First-principles data

otherwise adsorbate-free GaN(10-10) surface, reaction CH3* + H* → CH2* + H2(g) (elimination from an adsorbed fragment; the group's H leaves with the other site's H) at two bonded surface atoms (Ga-CH3 and N-H), in-plane supercell area 1.32 nm² | RPBE//r²SCAN+rVV10 (remark: not checked against measurements; other bonds change too) | overall reaction energy, products separated: 2.39 eV | ΔE_rxn (adsorbed products, before desorption): 2.40 eV | ΔE_des of the gaseous product: -0.01 eV
fluorine-doped silicate glass (SiOF) with 7 at% F (Si36F8O68 supercell), reaction Si-F + HF → Si-F + HF of one molecule with one Si-F bond, at one 1.58 Å bond picked for a low transition state, with the attacked Si bonded to F at 1.58, O at 1.60, O at 1.61 and O at 1.61 Å, and the leaving F to Si at 1.58 Å, the 1st of 2 such | PBE0-D3(BJ) on r²SCAN+rVV10 geometries (remark: the same calculation in r2SCAN+rVV10 missed its lab check on reaction energies; the glass is a bond-switching model; an exchange, so it measures only a rearrangement of the glass) | ΔE_rxn (vs. free molecule + empty glass, by-product removed to the gas phase, negative = favourable): 0.00 eV
amorphous Si3N4 film surface with NH2 and NH site densities of 4.3 and 4.3 nm⁻², respectively, reaction [C5HF6O2]* + RuO4 → [C5HF6O2]O2RuO2* at a full inhibitor layer of hexafluoroacetylacetone (enol) (bound by Hhfac + NH2* → C5HO2F6* + NH3; 1.7 per nm²), in-plane cell area 1.16 nm² | r²SCAN+rVV10 (remark: not checked against measurements; its edge-sharing tetrahedra may be unusually reactive; its electronic state is in doubt; one patch of a glass that a learned potential made; the slab has a lower form) | energy change of reaction from isolated reactants to adsorbed products: -1.17 eV
amorphous HfO2 with 6.7 OH per nm², reaction O-H* + MoOF4 → O-MoOF3* + HF, 1.19 nm² cell | ωB97M-V//r²SCAN+rVV10 (remark: not checked against measurements; one patch of a glass that a learned potential made) | energy change of reaction from isolated reactants to adsorbed products: -1.34 eV | E(separated products) − E(separated reactants): -0.72 eV | ΔE_rxn (separated reactants → separated products, surface annealed): -1.50 eV | gaseous product desorption energy: 0.62 eV
CH2C(CH)O* + O* -> CH2C(C)O* + OH* on Ru (0001) | optB88-vdW//rev-vdW-DF2 (remark: not checked against measurements) | ΔrE for separately adsorbed species: 0.47 eV
reaction dmap* + NH3* → Hdmap* + NH2* on Cu(111), Hdmap: 1-dimethylamino-2-propanol, dmap: 1-dimethylamino-2-propoxide | optB88-vdW//rev-vdW-DF2 (remark: not checked against measurements) | ΔrE for separately adsorbed species: 0.84 eV
dissociation of adsorbed CH3NH2 into CH2NH2* and H* on Al-terminated Al3Ti(110) | r²SCAN+rVV10//rev-vdW-DF2 (remark: not checked against measurements) | ΔrE for separately adsorbed species: 0.41 eV
CCCC_ad → 2 C2_ad on Ir(111) | optB88-vdW//rev-vdW-DF2 (remark: not checked against measurements) | ΔrE for separately adsorbed species: 0.22 eV